Calculated properties

G0W0@ωB97X-D3(BJ)//ωB97X-D3(BJ) gives gaseous C2H5Br (name: bromoethane) a binding energy of occupied level 1, counted from the highest, with levels of like energy grouped of 10.4 eV, a binding energy of occupied level 2, counted from the highest, with levels of like energy grouped of 12.6 eV, a binding energy of occupied level 3, counted from the highest, with levels of like energy grouped of 13.6 eV, a binding energy of occupied level 4, counted from the highest, with levels of like energy grouped of 14.2 eV, a binding energy of occupied level 5, counted from the highest, with levels of like energy grouped of 15.5 eV and a binding energy of occupied level 6, counted from the highest, with levels of like energy grouped of 16.4 eV.
harmonic transition-state theory on r2SCAN+rVV10//rev-vdW-DF2 gives CHC(ads) → CH(ads) + C(ads) on Al-terminated Ni2Al3(10-11) (remark: the same calculation in rev-vdW-DF2 missed its lab check on barriers) a decadic logarithm of the forward rate coefficient in s⁻¹ at 200 °C of -1.5, a decadic logarithm of the forward rate coefficient in s⁻¹ at 300 °C of 1.1, a decadic logarithm of the forward rate coefficient in s⁻¹ at 400 °C of 2.8 and a log10 of the site-normalized backward rate constant in s⁻¹ at unit coverages, 300 °C of -15.3.
optB88-vdW//rev-vdW-DF2 predicts that H2O(a) → OH(a) + H(a) on the Ir(211) surface with a preadsorbed fluorine density of 14.6 atoms/nm² (A = 1.09 nm²) (remark: not checked against measurements; the layer rearranges into a lower form than its reference; the layer rearranges into a higher form than its reference, and a lower one may exist; the layer has a lower arrangement that the search missed) has a reaction energy with each species adsorbed separately of 1.84 eV.
r2SCAN on HSE06 geometries gives the Nb-F pair (Nb_Zr–F_i) in m-ZrO2 (charge -1, spin 1/2, about C1 symmetry, nucleus: Zr with 7 O at 2.04 to 2.30 Å, 3.8 Å from the atom with the most spin) a site spin magnetisation (Voronoi-cell integration) of 0.010 electrons.
HSE06 ΔSCF on r2SCAN+rVV10 geometries predicts that a surface Ge atom (bonded to 3 Ge, and to Ga of the adsorbate; 0.2 Å below the adsorbate-free surface's top heavy atom; one of 2 alike) beside reacted GaEt3 (split into C4H10Ga (on Ge) and C2H5 (on Ge)) on bare Ge(100) slab with p(2×2) dimer buckling (areal coverage of 0.78 per square nanometer) (remark: its lab check passed, but had no case like this; a 3p hole stands in for the 3d one; other products may be lower) has a binding energy Eb of the germanium 3d5/2 level with respect to the vacuum level of the surface without adsorbates (calibrated to one measured line) of 33.25 eV and a ΔBE(Ge 3d5/2) vs. the substrate peak of -0.57 eV.
HSE06 predicts that Sc on Si's site next to a vacancy of C in 4H-SiC (space group P63mc) (4H polytype, charge -2, spin 1/2, on the hexagonal site of C and the quasi-cubic site of Si, about Cs symmetry, nucleus: Si with 4 C at 1.85 to 1.89 Å, 5.25 Å from the atom with the most spin, mean of 2 alike) (remark: the isotropic part lacks core polarization) has a ²⁹Si principal hyperfine coupling constant (smallest in magnitude) of -8.89 MHz, a median-magnitude eigenvalue of A(²⁹Si) of -9.03 MHz and a largest-magnitude principal value of the ²⁹Si hyperfine tensor of -12.1 MHz.
r2SCAN + a Boltzmann size-effect model predicts that Sn4AuNi2 (space group #166) (monocrystalline with (10-11) top facet, current flow along [-12-10], zero surface specularity) (remark: not checked against measurements; its bulk resistivity comes from a calculation that missed its lab check) has a 295 K resistivity of a square nanowire, 5 nm × 5 nm cross-section of 29.6 μΩ·cm, a 295 K resistivity of a square nanowire, 10 nm × 10 nm cross-section of 18.6 μΩ·cm and a 295 K resistivity of a square nanowire, 20 nm × 20 nm cross-section of 13.1 μΩ·cm.
DD-PBE0 on HSE06 geometries gives a Sb dopant on a Hf site in zircon-type HfSiO4 (charge -2, spin 1/2, about D2d symmetry, nucleus: Si with 4 O at 1.61 to 1.65 Å, 3.03 Å from the atom with the most spin, mean of 2 alike) (remark: this charge is never the stable one; the isotropic part lacks core polarization) a ²⁹Si a_iso of 5.21 MHz and a ²⁹Si anisotropic hyperfine parameter b (with A∥ = a + 2b) of -0.15 MHz.
r²SCAN predicts that a Ga atom (bonded to 4 O; to 5 O without the defect; 1.95 Å from the defect) at an O vacancy (charge 0; the missing O was bonded to 4 Ga; nearest metals Ga at 1.5 Å, Ga at 2.0 Å, Ga at 2.3 Å, Ga at 2.4 Å and Ga at 3.3 Å) in a-In-Ga-O (cation ratio In:Ga = 1:5) (remark: not checked against measurements; a learned potential made the glass; with the core hole its sign may differ) has an initial-state ΔBE(Ga 1s) vs. the Ga mean in the defect-free film of 0.04 eV and an initial-state chemical shift of the Ga 1s XPS binding energy from the same atom's defect-free value of 0.35 eV.
r²SCAN predicts that Rh on Hf's site in HfC (space group Fm-3m) (rich limits set by the pure elements or spontaneous vacancies, ignoring other compounds) (remark: not checked against measurements) has a solution energy of Rh under Hf-rich conditions, relative to bulk Rh of 3.75 eV and a solution energy of Rh under C-rich conditions, relative to bulk Rh of 2.30 eV.
r2SCAN molecular dynamics predicts that the recoil ejection of Rh from the surface of bare Rh(111) (kick along the outward normal to the Rh atom, which has 9 Rh-Rh bonds to the surface and is outermost, 0.75 nm² cell at 0 K, one trajectory after a recoil of 7.48 eV) has a maximum force opposing ejection of the Rh atom of 2.52 eV/Å, an upward shift of the rhodium atom where the force is largest of 1.62 Å, a θ_exit (from the surface normal, as the Rh comes clear) of 0 deg, an E_kin,∥(Rh) on clearing the surface of 0.00 eV, a kinetic energy in the slab upon escape of the rhodium atom of 0.12 eV and a maximum substrate atom displacement at the moment of Rh escape of 0.13 Å.
RPBE//rev-vdW-DF2 gives the reaction CoCp(CO)2* → Co(cyclo[CCHCHCHCH])(CO)2* + H* on Si-terminated CoSi2(111) precovered with 6.1 I per nm² (A = 1.49 nm²) (remark: the layer rearranges into a higher form than its reference, and a lower one may exist; the search may have missed a lower arrangement of the layer; it binds differently on the clean surface) a coverage-induced shift of the transition-state energy from its clean-surface value, both relative to the gas phase of 2.39 eV.
HSE06 predicts that Rh on Al's site in alpha-Al2O3 (space group R-3c) (charge -1, spin 1/2, about C1 symmetry, nucleus: O with 4 Al at 1.81 to 2.01 Å, 4.27 Å from the atom with the most spin) (remark: the sign means little, as η is near 1) has a CQ(¹⁷O) of 2.19 MHz and an asymmetry parameter of the electric-field-gradient (EFG) tensor of 0.99.
ωB97X-D3(BJ) predicts that the product complex for the gas-phase ligand-exchange reaction SnCl2 + Al(C2H5)3 → Sn(C2H5)Cl + Al(C2H5)2Cl (singlet spin state) has an Al-Cl internuclear distance for the bond formed in going from reactants to products of 2.29 Å and a Mayer bond order of the new Al–Cl bond made by the reaction of 0.64.
ωB97M-V/SMD//B3LYP-D4 predicts that wet HF etch of the Si-O bond of SiF3-OAl(OH)3⁻ (Al-silicate cluster) (associative attack at 1 molar etchant, with 3 more water molecules included explicitly) (remark: this method missed its lab check; includes the metal's uptake of water; the metal may hold too few waters; forms with a further bridge, which can be much lower, were left out) has a ΔG(INT3, adduct) vs. separated reactants at 25 °C of -12.3 kJ mol⁻¹, a G(INT4, adduct) − G(separated reactants) at 25 °C of -4.9 kJ mol⁻¹, a Gibbs free energy at 25 °C of the fifth transition structure (breaking Si–O bond) referenced to the infinitely separated reactants of 19.5 kJ mol⁻¹ and a Gibbs free energy change from the separated reactants to the product complex at 25 °C of 1.3 kJ mol⁻¹.
ωB97M-V/SMD//B3LYP-D4 predicts that the third transition state in the aqueous cleavage of the Si-H bond of Si-H at a corner of a ten-atom cage cut from silicon and capped with H, as on a (111) face (a cluster model of silicon) by NH2O⁻ (3 further explicit waters, etchant at 1 mol/L, associative path; at this point: H transfer) has an IAO-derived charge of the silicon center of 0.49 e and a net atomic charge of the leaving H from IAO population analysis of -0.42 e.